Simulation summary

Formula & Space group & Case & experiment & Functional & Remark & Result \\
\hline
MnP-type PtGe & Pnma, #62 & (001) surface, 12.1 Å thick layer & bulk PtGe (B31, Pnma): band gap = 0 eV (a metal, no gap) & DFT (LDA) & - & calculated energy band gap 0.0 eV \\
TiMoC & P3m1 & - & - & DFT (PBE) & - & lowest zone-center optical phonon frequency (negative if imaginary) 171.7 cm^-1 \\
monoclinic Ga$_2$Al$_2$SiO$_8$ & C2/m, #12 & - & - & DFT (PBEsol) & - & lowest zone-center optical phonon frequency (negative if imaginary) 107.3 cm^-1 \\
monoclinic Li$_6$LaYBi$_4$ & P2/m, #10 & neutral Li interstitial (Li$_\text{i}$), supercell size: 24 atoms, reference: pure elements & - & PW91 & - & formation energy 0.7 eV \\
orthorhombic GeSiO$_4$ & Pmn2$_1$, #31 & (100) surface, 4.2 Å thick layer & - & PBE0@PBE & - & E$_{vac}$ − E$_{CBM}$ 6.2 eV \\
TaSn$_2$S$_5$Se & - & neutral Sn vacancy (V$_\text{Sn}$) in a sheet, 36-site supercell & - & DFT (PBE) & - & electronic DOS in a window of about ±0.4 eV centered on the Fermi energy 0.142 states/eV per atom \\
InGaAl2O6 & R3 & neutral Al vacancy (site 2 of 2), 40-atom cell & - & DFT (PBEsol) & - & total spin magnetic moment of the cell 3 μ_B; maximum site-projected spin moment 0.344 μ_B \\
Ag & - & (111) film, about 12 Å thick, with Au for the outermost Ag & - & PW91 & - & electronic DOS in a window of about ±0.2 eV centered on the Fermi energy 0.289 states/eV per atom \\
orthorhombic Zr$_2$CN & Pmmm, #47 & neutral N interstitial (N$_\text{i}$), 32-atom supercell under +3% (100) biaxial strain ({110} of the parent cubic lattice) & - & DFT (PBEsol) & - & electronic DOS in a window of about ±0.4 eV centered on the Fermi energy 0.269 states/eV per atom \\
orthorhombic CrB$_4$ & Immm, #71 & (110) surface, 9.7 Å thick layer & - & WC & doubtful & vacuum work function 5.3 eV \\
hexagonal WN & P6$_3$mc, #186 & neutral C at an interstitial site (C$_\text{i}$), 36-site supercell & - & DFT (PBEsol) & - & displacement d$_{max}$ of the most displaced host atom 1.459 Å \\
cubic RuRh$_3$ & Pm-3m, #221 & - & - & PBEsol+D3(BJ)-ATM & - & bulk elastic modulus 328 GPa \\